{"compound": "(0001)-oriented kagome FeSn surface", "space_group": "P6/mmm", "method": "RPBE", "adsorption energy of O by RPBE [eV]": -0.149}